| compound | case | functional | remark | result |
|---|---|---|---|---|
| MoBr4(a) → MoBr3(a) + Br(a) on the Mo(110) surface with a preadsorbed zinc density of 14.3 atoms/nm² | A = 1.12 nm² | r2SCAN+rVV10//rev-vdW-DF2 | the same calculation in rev-vdW-DF2 missed its lab check on clean surfaces' barriers; the clean surface's value is doubtful | energy of the transition state less that on the clean surface, both relative to the gas 4.33 eV |
| In-Ga-O in the amorphous phase (In:Ga at. ratio 2:1) | In atom (with a share of the trapped electrons; neighbours O at 2.07, 2.17, 2.21 and 2.59 Å; nearest metal In at 2.76 Å; 4.67 Å from the defect) at interstitial H (charge -1; as a hydroxyl; nearest metals Ga at 2.5 Å, In at 2.5 Å, In at 2.9 Å, In at 2.9 Å and Ga at 2.9 Å) | DFT-r2SCAN | not checked against measurements; a learned potential made the glass; metals trap two of the electrons, and in HSE06 such forms are almost never as stable as charge +1; includes a lasting rearrangement of the glass; without the cell's charged background, about 0.2 eV higher per unit of positive charge; with the core hole its sign may differ | initial-state In 1s binding-energy shift (relative to its element's mean in the defect-free film) 0.19 eV; initial-state In 1s binding-energy shift (relative to the same atom without the defect) -0.01 eV |
| hydroxylated α-cristobalite SiO2(101) (single silanols, 4.9 OH/nm²) | band of the rock of CH2 bonded to C and N (mixed with the rock of CH3 bonded to C; 2 modes per cell) at the reacting site after the step O-H* + SiMe3(NEt2) → O-SiMe2(NEt2)* + CH4, simulation cell of 1.6 nm² | rev-vdW-DF2 | not checked against measurements; the product may have lower forms | infrared intensity (per cell, field normal to the surface) 1.4 km/mol |
| cubic diamond (carbon) | indium substitutional, charge 0, spin 1/2, about C3v symmetry, nucleus: C with 3 C at 1.49 Å and 1 In at 1.95 Å, with the most spin | r2SCAN on HSE06 geometries | - | net spin on the atom (in its Voronoi cell) 0.406 electrons |